## Nb-Fe compound Nb2Fe3 (space group I4/mmm, No. 139)
PET-OMat-S (machine-learned potential) results
modulus of rigidity (Hill average): 52.16 GPa
Young's modulus (Voigt–Reuss–Hill average): 141.9 GPa
C11: 226.3 GPa
C12: 153.4 GPa
C13: 134.2 GPa
C33: 230.9 GPa

## Hf-Fe-Co compound Hf2FeCo2 (space group Immm, No. 71)
SevenNet-l3i5 (machine-learned potential) results
modulus of rigidity (Hill average): 30.25 GPa
Young's modulus (Voigt–Reuss–Hill average): 85.76 GPa
isotropic Poisson ratio (VRH): 0.417
isotropic aggregate VP: 4.284 km s⁻¹
S-wave velocity of the polycrystalline material: 1.614 km s⁻¹
elastic-constant Debye temperature TD: 220.2 K

## CTe2 (space group R-3m, No. 166)
SevenNet-0+D3(BJ) (machine-learned potential) results
remark: doubtful: it relaxed to a cell whose proportions differ from the given one's by over 8%
modulus of rigidity (Hill average): 7.32 GPa
Young's modulus (Voigt–Reuss–Hill average): 19.67 GPa
C11: 17.17 GPa
C12: 10.51 GPa
C13: 8.23 GPa
C33: 167.2 GPa

## HfRuI6 (hafnium ruthenium iodide) (space group P-31m, No. 162)
DFT-LDA results
modulus of rigidity (Hill average): 12.43 GPa
Young's modulus (Voigt–Reuss–Hill average): 30.86 GPa
C11: 32.60 GPa
C12: 8.42 GPa
C13: 12.23 GPa

## Ta-Nb compound Ta4Nb7 (space group P-1, No. 2)
PET-MAD-S 1.6 (machine-learned potential) results
modulus of rigidity (Hill average): 20.33 GPa
Young's modulus (Voigt–Reuss–Hill average): 57.58 GPa
isotropic Poisson ratio (VRH): 0.416
isotropic aggregate VP: 3.524 km s⁻¹
S-wave velocity of the polycrystalline material: 1.337 km s⁻¹
elastic-constant Debye temperature TD: 171.6 K

## Ti5B6 (titanium boride) (space group Cmmm, No. 65)
MACE-MPA-0 (machine-learned potential) results
modulus of rigidity (Hill average): 196.2 GPa
Young's modulus (Voigt–Reuss–Hill average): 456.4 GPa
isotropic Poisson ratio (VRH): 0.163
isotropic aggregate VP: 10.27 km s⁻¹
S-wave velocity of the polycrystalline material: 6.517 km s⁻¹
elastic-constant Debye temperature TD: 992.3 K

## Mg3Zn3Se5Te (space group P3m1, No. 156)
SevenNet-l3i5 (machine-learned potential) results
modulus of rigidity (Hill average): 17.76 GPa
Young's modulus (Voigt–Reuss–Hill average): 47.31 GPa
C11: 71.92 GPa
C12: 37.76 GPa
C13: 30.31 GPa
C33: 81.23 GPa

## FeCo6Sb (space group P4/mmm)
PET-OMat-S (machine-learned potential) results
modulus of rigidity (Hill average): 71.58 GPa
Young's modulus (Voigt–Reuss–Hill average): 178.4 GPa
C11: 180.9 GPa
C12: 66.14 GPa
C13: 96.54 GPa
C33: 175.1 GPa

## CaSn2Te3 (calcium tin telluride) (space group P-3m1, No. 164)
PET-OMat-S (machine-learned potential) results
modulus of rigidity (Hill average): 22.62 GPa
Young's modulus (Voigt–Reuss–Hill average): 56.81 GPa
C11: 66.07 GPa
C12: 19.32 GPa
C13: 29.84 GPa
C33: 59.01 GPa

## MnCoZrSi2 (space group I-4m2)
MACE-MPA-0 (machine-learned potential) results
modulus of rigidity (Hill average): 93.49 GPa
Young's modulus (Voigt–Reuss–Hill average): 236.0 GPa
C11: 253.7 GPa
C12: 101.6 GPa
C13: 128.4 GPa
C33: 268.4 GPa

## Nb-V-Au compound Nb3VAu2 (space group P1, No. 1)
PET-MAD-S 1.6 (machine-learned potential) results
modulus of rigidity (Hill average): 43.10 GPa
Young's modulus (Voigt–Reuss–Hill average): 118.6 GPa
isotropic Poisson ratio (VRH): 0.377
isotropic aggregate VP: 4.302 km s⁻¹
S-wave velocity of the polycrystalline material: 1.915 km s⁻¹
elastic-constant Debye temperature TD: 250.0 K

## KLiZnTe2 (potassium lithium zinc telluride) (space group I-4m2, No. 119)
r2SCAN meta-GGA results
modulus of rigidity (Hill average): 11.14 GPa
Young's modulus (Voigt–Reuss–Hill average): 28.86 GPa
C11: 58.02 GPa
C12: 6.02 GPa
C13: 11.01 GPa

## ordered Mg0.5Hg0.5Se (space group P-6m2, No. 187)
PET-MAD-S 1.6 (machine-learned potential) results
modulus of rigidity (Hill average): 13.72 GPa
Young's modulus (Voigt–Reuss–Hill average): 37.48 GPa
C11: 81.54 GPa
C12: 60.18 GPa
C13: 34.79 GPa
C33: 43.35 GPa

## CrFe2S4 (chromium iron sulfide) (space group Cm, No. 8)
MACE-MPA-0 (machine-learned potential) results
modulus of rigidity (Hill average): 51.00 GPa
Young's modulus (Voigt–Reuss–Hill average): 121.8 GPa
isotropic Poisson ratio (VRH): 0.194
isotropic aggregate VP: 5.250 km s⁻¹
S-wave velocity of the polycrystalline material: 3.234 km s⁻¹
elastic-constant Debye temperature TD: 438.7 K

## ZnSnSeTe (space group P3m1, No. 156)
rVV10 results
modulus of rigidity (Hill average): 11.69 GPa
Young's modulus (Voigt–Reuss–Hill average): 30.94 GPa
C11: 58.47 GPa
C12: 26.90 GPa
C13: 14.57 GPa
C33: 41.23 GPa

## Cs2SnCl4I2 (space group I4/mmm, No. 139)
MACE-MPA-0 (machine-learned potential) results
modulus of rigidity (Hill average): 4.65 GPa
Young's modulus (Voigt–Reuss–Hill average): 11.70 GPa
C11: 16.09 GPa
C12: 5.09 GPa
C13: 5.16 GPa
C33: 10.64 GPa

## ScNbN2 (scandium niobium nitride) (space group P3m1, No. 156)
PET-OMAD-S (machine-learned potential) results
modulus of rigidity (Hill average): 140.5 GPa
Young's modulus (Voigt–Reuss–Hill average): 353.4 GPa
highest zone-center phonon frequency of the computed cell: 683.0 cm-1
ΔE relative to the P63/mmc configuration: 211.6 meV/atom
isotropic Poisson ratio (VRH): 0.258
isotropic aggregate VP: 8.190 km s⁻¹

## SrYLuF8 (strontium yttrium lutetium fluoride) (space group C2/c, No. 15)
PET-MAD-S 1.6 (machine-learned potential) results
modulus of rigidity (Hill average): 33.89 GPa
Young's modulus (Voigt–Reuss–Hill average): 90.56 GPa
highest zone-center phonon frequency of the computed cell: 498.8 cm-1
ΔE relative to the C2 configuration: -0.708 meV/atom
isotropic Poisson ratio (VRH): 0.336
isotropic aggregate VP: 4.832 km s⁻¹

## DyPd5Ge2 (dysprosium palladium germanide) (space group Immm, No. 71)
PET-OMat-S (machine-learned potential) results
modulus of rigidity (Hill average): 42.47 GPa
Young's modulus (Voigt–Reuss–Hill average): 115.1 GPa
isotropic Poisson ratio (VRH): 0.355
isotropic aggregate VP: 4.344 km s⁻¹
S-wave velocity of the polycrystalline material: 2.059 km s⁻¹
elastic-constant Debye temperature TD: 266.1 K

## Cs2SrZn2S4 (space group C2/m)
DFT (PBEsol) results
modulus of rigidity (Hill average): 17.64 GPa
Young's modulus (Voigt–Reuss–Hill average): 43.83 GPa
isotropic Poisson ratio (VRH): 0.242
isotropic aggregate VP: 3.525 km s⁻¹
S-wave velocity of the polycrystalline material: 2.055 km s⁻¹

## LiAg4Zn4 (space group I4/mmm)
MACE-MPA-0 (machine-learned potential) results
modulus of rigidity (Hill average): 22.25 GPa
Young's modulus (Voigt–Reuss–Hill average): 60.32 GPa
C11: 108.3 GPa
C12: 34.72 GPa
C13: 62.41 GPa
C33: 93.98 GPa

## Ag7Ga (space group Pmmm)
GFN1-xTB (tight binding) results
modulus of rigidity (Hill average): 19.69 GPa
Young's modulus (Voigt–Reuss–Hill average): 55.30 GPa
isotropic Poisson ratio (VRH): 0.404
isotropic aggregate VP: 3.659 km s⁻¹
S-wave velocity of the polycrystalline material: 1.467 km s⁻¹
elastic-constant Debye temperature TD: 186.4 K

## Ba-Ni compound Ba3Ni (space group Cmmm, No. 65)
MACE-MPA-0 (machine-learned potential) results
modulus of rigidity (Hill average): 4.76 GPa
Young's modulus (Voigt–Reuss–Hill average): 12.67 GPa
isotropic Poisson ratio (VRH): 0.332
isotropic aggregate VP: 2.200 km s⁻¹
S-wave velocity of the polycrystalline material: 1.104 km s⁻¹
elastic-constant Debye temperature TD: 100.0 K

## NiO2 (nickel oxide) (space group P6_3mc, No. 186)
r2SCAN+D3(BJ) results
modulus of rigidity (Hill average): 50.85 GPa
Young's modulus (Voigt–Reuss–Hill average): 126.0 GPa
C11: 389.1 GPa
C12: 93.07 GPa
C13: 19.84 GPa
C33: 42.15 GPa